Formula, System, Method, Remark, Substitution energy E_sub [eV]
bixbyite indium oxide, "substitutional Ru on the In site (site 1 of 2), site fraction 1/16", DFT-LDA, doubtful: it includes the strain energy of another functional's geometry, 2.61